At the DFT (PBE) level, monoclinic ScIn2Ga3N6 [Cm] shows a bulk modulus K of 145 GPa.

At the AM05 level, a neutral copper-site vacancy (V_{Cu}) in tetragonal ThCu2Si2 [I4/mmm] (25-atom cell, chemical potentials of the pure elements) (remark: doubtful: it includes the strain energy of another functional's geometry) shows an energy of formation of 1.24 eV.

According to DFT (r2SCAN), a neutral nitrogen-site vacancy (V_{N}) (site 6 of 6) in trigonal In2AlN3 [P3m1] (36-atom host supercell) (remark: doubtful: the moment doesn't fit the electron count, so bands are partly filled on this k-mesh) has a total spin magnetic moment of the cell of 0.875 μ_B and a maximum local spin moment of 0.044 μ_B.

At the DFT (PBE) level, a two-dimensional structure of monoclinic ZrSnSe2Te2 [Pm] (number of layers: 2) shows a DOS near E_F (about ±0.2 eV) of 0.265 states/eV per atom.